r2SCAN run on B4P2AsSb in P-4m2, uniaxial strain ∥ [001]: -4.5% finished: lattice parameter a = 3.402 Å, cell length c = 9.172 Å, volumetric mass density = 4.722 g/cm³, average nearest-neighbor distance ⟨dNN⟩ = 2.020 Å, shortest B–X distance (X in the first shell) = 1.983 Å, first-shell B bond distance (max.) = 2.181 Å
r2SCAN run on Ti4C in I41/amd finished: volumetric mass density = 4.715 g/cm³, average nearest-neighbor distance ⟨dNN⟩ = 2.165 Å, lattice parameter a = 6.965 Å, cell length c = 5.910 Å, mean first-shell distance at the Ti site = 2.165 Å
AM05 run on Ni3In2Au in P6/mmm finished: ΔHf = -0.04 eV atom⁻¹
r2SCAN run on MnNi2 in Fd-3m (remark: not the ground state) finished: mean atomic volume = 12.0 Å³ per atom